- Cs2Se2O5 in P1, neutral Cs vacancy (7-fold site), 27-atom cell: HSEsol theoretical max. energy gap near E_F 4.268 eV, theoretical HOMO-LUMO energy gap ΔE_HL 0.155 eV, total spin magnetic moment of the cell 1 μ_B, maximum atom-resolved spin moment 0.200 μ_B
- MnFe3Al4 in P4/mmm: DFT-r2SCAN DOS within ~0.4 eV of E_F 0.663 states/eV per atom, near-E_F spin polarization -20.89 %, maximum atom-resolved spin moment 2.941 μ_B
- (1 0 0)-oriented Ba2AuSe surface in Cmcm, 11.3 Å slab: HISS electron work function 2.38 eV
- CaScMg4Cu4 in P-1: MACE-MPA-0 (machine-learned potential) (remark: doubtful: the cell and its end members may not have kept one structure) ΔH_mix relative to CaMg2Cu2 (C2/m) and ScMg2Cu2 (C2/m) 38.98 meV atom⁻¹
- SnW2MoS8 in Pmm2, Sb at the W position (Sb_W) (site 1 of 2), 1 in every 4 substituted: TM DOS within ~0.4 eV of E_F 0.300 states/eV per atom
- Rb2PdF3Cl in Amm2: PET-MAD-S 1.6 (machine-learned potential) shear modulus (VRH average) 10.15 GPa, VRH-averaged elastic modulus E 26.24 GPa, Poisson's ratio (Hill) 0.293, polycrystalline longitudinal sound velocity 2.964 km/s, transverse wave speed c_T in a polycrystalline solid 1.603 km/s, θ_D^el 189.4 K
- (1 0 0)-oriented Ba3MgGe2 surface in Ibam, 11.5 Å slab: DFT (LDA) electron work function 2.89 eV
- (1 1 0)-oriented Sc4ZrRu5 surface in P4/mmm, 9.0 Å slab: DFT (LDA) DOS within ~0.2 eV of E_F 1.020 states/eV per atom
- PdAu2Zn2 in R-3m, (0001) surface, 9.5 Å film: DFT-HSE06 (remark: doubtful) DOS within ~0.2 eV of E_F 0.198 states/eV per atom
- (10-10)-oriented Y6GaAs2 surface in P-62m, 20.3 Å slab: DFT-HSE06 electron work function 2.86 eV
- MgHfBi in I4/mmm, Zr at the Hf position (Zr_Hf), 1 in every 10 substituted: mBEEF (remark: doubtful: it includes the strain energy of another functional's geometry) ΔE_sub -0.38 eV
- layered perovskite Sr2VO4, P at the O position (P_O) (next to 1 V), 1 in every 20 substituted: DFT-r2SCAN DOS within ~0.4 eV of E_F 0.242 states/eV per atom, near-E_F spin polarization 89.95 %, total spin magnetic moment of the cell 3.985 μ_B, maximum atom-resolved spin moment 0.760 μ_B
- Co2NiTe6 in P-31m, sheet, 1 layer: HISS+SOC theoretical band-gap energy 0.00 eV
- Hf6Si2P in P-62m, (10-10) surface, 18.6 Å film: r2SCAN+SOC DOS within ~0.2 eV of E_F 0.505 states/eV per atom
- TaWS2Se2 in P3m1, neutral Se antisite on the W site (Se_W), calculated in a cell of 24 atoms: rev-vdW-DF2 DOS within ~0.4 eV of E_F 0.509 states/eV per atom
- Sc6SiSe5 in C2/m: DFT-PBEsol minimum optical phonon frequency ω_min at the Γ point (imaginary modes negative) 92.34 cm^-1
- (11-20)-oriented LiBeAs surface in P63mc, 3.8 Å slab: EV93 E_vac − E_VBM 3.54 eV
- NbWV2S8 in Imm2, P at the S position (P_S) (site 2 of 4), 1 in every 16 substituted: rVV10 ΔE_sub 1.27 eV
- V4Cr5 in I4/mmm: DFT-HSE06 DOS within ~0.2 eV of E_F 0.585 states/eV per atom
- Zr3Ge2SiN8 in Imm2, Bi at the Zr position (Bi_Zr) (6-fold site), 1 in every 6 substituted: DFT-r2SCAN (remark: doubtful: it relaxed to a cell whose proportions differ from the given one's by over 8%) ΔE_sub 6.62 eV
- (1 0 0)-oriented CsNaPtAs2 surface in Cmcm, 13.6 Å slab: DFT-HSE06 mean nearest-neighbour distance 2.748 angstrom, height difference between the highest and lowest nuclei in the film 12.09 angstrom, min. internuclear distance 2.420 angstrom
- epsilon-dititanium nitride in P42/mnm, O at the N position (O_N), 1 in every 8 substituted: DFT (LDA) DOS within ~0.4 eV of E_F 0.530 states/eV per atom
- FeCo4Ge, (100) film, about 15 Å thick (on the ordered crystal's own axes), with Ir for the outermost Co: DFT-HSE06 DOS within ~0.2 eV of E_F 0.344 states/eV per atom, near-E_F spin polarization -25.47 %, maximum atom-resolved spin moment 3.341 μ_B
- CdZn3S4 in R3m, (11-20) surface, 9.6 Å film: r2SCAN+D3(BJ) electron affinity χ 3.64 eV
- Zr4CoAg in P4/mcc, (101) surface, 4.1 Å film: DFT-HSE06 theoretical band-gap energy 0.00 eV
- inverse perovskite Ba3GeO in Pnma: SOGGA (remark: doubtful: it includes the strain energy of another functional's geometry) ΔE_f -1.37 eV per atom
- Sr4Pd5Zn3 in P-6m2, neutral Zn vacancy (V_Zn) (site 1 of 2), 36-atom supercell, referenced to the pure elements: DFT-r2SCAN formation energy 1.02 eV
- Cd5SSe3Te in R3m, (11-20) surface, 8.6 Å film: r2SCAN+SOC (remark: doubtful: it includes the strain energy of another functional's geometry) surface energy 0.31 J/m^2
- Mg4CuO5 in I4/mmm, Ag at the Cu position (Ag_Cu), 1 in every 5 substituted: HISS total spin magnetic moment of the cell 5 μ_B, maximum atom-resolved spin moment 0.799 μ_B
- InSbS3 in C2/m, two-dimensional (2D) nanosheet, 1L: HSE06+D3 mean nearest-neighbour distance 2.520 angstrom, distance between the outermost atomic planes 6.501 angstrom, a 3.969 angstrom, length of lattice vector b 6.442 angstrom
- (0 0 1)-oriented Sc4CSn2 surface in I4/mmm, 22.2 Å slab: DFT-PBEsol electron work function 3.67 eV
- Mg2CdSe3 in Cc: DFT (LDA) theoretical band-gap energy 1.77 eV